hydroxylated β-Ga2O3(010) surface with 5.8 terminal and 5.8 bridging OH groups per nm², surface Ga atom (bonded to 5 O, and to O of the adsorbate; 1.7 Å below the adsorbate-free surface's top heavy atom) beside reacted HCOOH (split into CHO2 (on Ga) and H (on O)), 0.73 nm⁻² coverage by r²SCAN ΔSCF on r²SCAN+rVV10 geometries (remark: its lab check passed, but had no case like this; other products may be lower) -> Ga 2p3/2 binding energy shift relative to the substrate peak -0.02 eV, initial-state Ga 2p3/2 chemical shift referenced to the substrate signal -0.26 eV, Ga 2p3/2 final-state shift vs. the substrate line 0.24 eV